Computed values

1. tetragonal Ca3Mg2Al (P4/mmm), (110) face, d_slab = 10.8 Å: DFT-r2SCAN density of states within about 0.2 eV of the Fermi level 0.765 states/eV per atom
2. Fr2NaFeCl6 (Fm-3m), (110) surface, 14.6 Å film: optPBE-vdW (remark: doubtful: it includes the strain energy of another functional's geometry) surface energy 0.33 J/m2
3. V3Al (Fm-3m), neutral V-on-Al antisite, 32-atom cell, V-rich: DFT (LDA) (remark: doubtful: it includes the strain energy of another functional's geometry) formation energy -0.39 eV
4. cubic Ti2Rh6B (Fm-3m), neutral Ti monovacancy (VTi), supercell size: 36 atoms, reference: pure elements: MACE-MPA-0 (machine-learned potential) formation energy 4.28 eV
5. Ir2NiGa (Fm-3m), Co substituting for Ir, 1 in 16: DFT-r2SCAN lattice constant a 5.946 Å, mean distance from the doped site to its 8 nearest neighbours 2.518 Å, change in volume per atom -0.573 %
6. monoclinic ordered Mg0.5Cd0.5Te (C2/m), neutral Cd on the Te site (CdTe) (next to 4 Cd and 2 Mg), simulation box of 48 atoms: DFT-r2SCAN density of states within about 0.4 eV of the Fermi level 0.103 states/eV per atom
7. orthorhombic PtNi2 (Cmcm): PET-OMat-S (machine-learned potential) formation energy -0.08 eV/atom
8. YRh4B4 (P42/nmc), Ag substituting for Rh, 12.5% Ag: DFT-r2SCAN lattice constant a 5.327 Å, lattice constant c 7.494 Å, mean distance from the doped site to its 5 nearest neighbours 2.333 Å, change in volume per atom 1.726 %